Computed values

formula & symmetry & system & functional & remark & result \\
\hline
ordered HfIn$_{0.5}$Ga$_{0.5}$ & Amm2 & - & hybrid DFT (HSE06) & - & density of states N(E) averaged over approximately E$_{F}$ ± 0.2 eV 0.450 states/eV per atom; mean Fermi velocity ⟨v$_{F}$⟩ 6.843 10⁵ m/s \\
SiS$_{2}$ & P3$_{2}$21 & - & hybrid DFT (HSE06) & - & computed band gap 3.6 eV \\
NaAgYInI$_{6}$ & R3 & +1% equibiaxial strain in (0001) & DFT (r2SCAN) & - & lowest optical phonon frequency at Γ (imaginary shown as negative) 29.10 1/cm \\
Rb$_{2}$PdCd$_{2}$Cl$_{8}$ & C2/m & - & DFT (r2SCAN) & doubtful & electron effective mass m* 3.75 m_0 \\
CaCo$_{2}$SiGe & Fmm2 & - & HISS & - & density of states N(E) averaged over approximately E$_{F}$ ± 0.4 eV 0.198 states/eV per atom \\
BaMg2AgIn & I4mm & - & SOGGA & - & volume 27 Å3/atom \\
Ba$_{2}$GeTe$_{4}$ & P2$_{1}$/m & - & DFT (r2SCAN) & doubtful & electron effective mass m* 0.65 m_0 \\
PbGeSi$_{8}$ & R3m & - & PET-MAD-S 1.6 (machine-learned potential) & - & elastic stiffness coefficient c$_{44}$ 39.56 GPa; ν$_{H}$ 0.249; aggregate compressional wave velocity V$_{P}$ 5.931 km s⁻¹; speed of sound (shear waves, polycrystal) 3.429 km s⁻¹; θ$_{D}$^el 403.4 K \\
In$_{6}$As$_{5}$N & P31m & (10$\bar{1}$0)-plane biaxial strain: +1%, cell clamped out of plane & GFN1-xTB (tight binding) & without LO-TO splitting & highest phonon wavenumber at q = 0 (without LO–TO splitting) 386 1/cm \\
FeRuSi8 & Cmmm & - & DFT (r2SCAN) & - & lowest optical phonon frequency at Γ (imaginary shown as negative) -168.0 1/cm \\
BeCuAgGeTe$_{4}$ & I$\bar{4}$ & - & DFT (PBEsol) & - & volume 27 Å3/atom \\
GaAlN2 & P4/mmm & at 6 GPa & DFT (r2SCAN) & without LO-TO splitting & highest phonon wavenumber at q = 0 (without LO–TO splitting) 697 1/cm \\
Mg2Zn2S3Se & Pm & - & DFT (PBEsol) & - & computed E$_{g}$ (direct) 2.206 eV \\
HfPtNiAl & F-43m & - & DFT (PBEsol) & - & volume 15 Å3/atom \\
In2Bi & P63/mmc & - & r2SCAN+SOC & - & enthalpy of formation 0.0 eV atom⁻¹ \\
Hf$_{2}$ZrTaN$_{4}$ & P3m1 & - & DFT (PBEsol) & - & volume 11 Å3/atom \\